Calculated properties

compound & functional & remark & energy of reaction with all species adsorbed separately [eV] \\
\hline
elementary step cyclo[C(CHCH$_3$)CCHCHCH]* → cyclo[C(CHCH$_2$)CCHCHCH]* + H* on the Ru(10-15) surface & rev-vdW-DF2 & not checked against measurements & -0.62 \\
loss of one O atom from adsorbed HCO to the Mo(110) surface, leaving CH* and O* & rev-vdW-DF2 & not checked against measurements & -1.84 \\